First-principles data

According to PBE, a (110) film of V2CB (~8 Å thick ({100} of the parent cubic lattice)) has a N(E) within ~0.2 eV of E_F of 0.432 states/eV per atom.